a-InGaZnO (In:Ga:Zn = 3:1:1), In atom (bonded to 5 O; 3.69 Å from the defect) at an O vacancy (charge 0; the missing O was bonded to 2 In and 2 Zn; nearest metals Zn at 1.4 Å, Zn at 1.5 Å, In at 2.4 Å, In at 2.6 Å and Zn at 3.6 Å) by r2SCAN (remark: not checked against measurements; a learned potential made the glass; with the core hole its sign may differ) → initial-state In 1s binding energy relative to the average for indium in the defect-free film 0.03 eV, initial-state ΔBE(In 1s) vs. the same atom without the defect 0.01 eV
amorphous oxide of In and Ga in the atomic ratio 1:2, In atom (bonded to 5 O; 3.17 Å from the defect) at interstitial H (charge -1; as H on metal; nearest metals Ga at 1.6 Å, Ga at 2.0 Å, Ga at 2.9 Å, Ga at 3.0 Å and In at 3.1 Å) by r2SCAN (remark: not checked against measurements; a learned potential made the glass; usually not the lowest form at this charge; without the cell's charged background, about 0.2 eV higher per unit of positive charge; with the core hole its sign may differ) → initial-state In 1s binding energy relative to the average for indium in the defect-free film 0.30 eV, initial-state ΔBE(In 1s) vs. the same atom without the defect -0.10 eV
a-InGaZnO (In:Ga:Zn = 2:3:1), In atom (bonded to 6 O; 3.52 Å from the defect) at interstitial H (charge -1; as H on metal; nearest metals In at 1.8 Å, Zn at 1.9 Å, Ga at 2.3 Å, In at 2.6 Å and In at 3.5 Å) by r2SCAN (remark: not checked against measurements; a learned potential made the glass; usually not the lowest form at this charge; includes a lasting rearrangement of the glass; without the cell's charged background, about 0.2 eV higher per unit of positive charge; with the core hole its sign may differ) → initial-state In 1s binding energy relative to the average for indium in the defect-free film -0.28 eV, initial-state ΔBE(In 1s) vs. the same atom without the defect -0.07 eV
a-InGaZnO (In:Ga:Zn = 3:2:1), In atom (bonded to 6 O; 2.92 Å from the defect) at interstitial H (charge -1; as H on metal; nearest metals Ga at 1.7 Å, In at 2.1 Å, In at 2.1 Å, In at 2.9 Å and Ga at 3.2 Å) by r2SCAN (remark: not checked against measurements; a learned potential made the glass; usually not the lowest form at this charge; without the cell's charged background, about 0.2 eV higher per unit of positive charge; with the core hole its sign may differ) → initial-state In 1s binding energy relative to the average for indium in the defect-free film 0.24 eV, initial-state ΔBE(In 1s) vs. the same atom without the defect 0.06 eV
amorphous oxide of In and Ga in the atomic ratio 2:1, In atom (bonded to 6 O; 3.00 Å from the defect) at interstitial H (charge +1; as a hydroxyl; nearest metals In at 2.3 Å, In at 2.5 Å, In at 2.8 Å, In at 2.8 Å and In at 2.8 Å) by r2SCAN (remark: not checked against measurements; a learned potential made the glass; without the cell's charged background, about 0.2 eV higher per unit of positive charge; with the core hole its sign may differ) → initial-state In 1s binding energy relative to the average for indium in the defect-free film 0.08 eV, initial-state ΔBE(In 1s) vs. the same atom without the defect -0.21 eV
amorphous oxide of In and Ga in the atomic ratio 1:1, In atom (with a share of the trapped electrons; neighbours O at 2.09, 2.17, 2.18 and 2.25 Å; nearest metal In at 3.02 Å; 2.69 Å from the defect) at interstitial H (charge -1; as a hydroxyl; nearest metals Ga at 2.3 Å, In at 2.6 Å, In at 2.7 Å, Ga at 2.7 Å and Ga at 2.7 Å) by r2SCAN (remark: not checked against measurements; a learned potential made the glass; metals trap two of the electrons, and in HSE06 such forms are almost never as stable as charge +1; includes a lasting rearrangement of the glass; without the cell's charged background, about 0.2 eV higher per unit of positive charge; with the core hole its sign may differ) → initial-state In 1s binding energy relative to the average for indium in the defect-free film -0.04 eV, initial-state ΔBE(In 1s) vs. the same atom without the defect 0.63 eV
amorphous In-Ga-Zn oxide (In:Ga:Zn = 4:1:1), In atom (bonded to 6 O; 2.65 Å from the defect) at interstitial H (charge -1; as a hydroxyl; nearest metals Zn at 2.4 Å, In at 2.7 Å, In at 3.1 Å, Ga at 3.1 Å and Ga at 3.2 Å) by r2SCAN (remark: not checked against measurements; a learned potential made the glass; it may ionize in a larger cell; metals trap two of the electrons, and in HSE06 such forms are almost never as stable as charge +1; includes a lasting rearrangement of the glass; without the cell's charged background, about 0.2 eV higher per unit of positive charge; with the core hole its sign may differ) → initial-state In 1s binding energy relative to the average for indium in the defect-free film -0.26 eV, initial-state ΔBE(In 1s) vs. the same atom without the defect 0.33 eV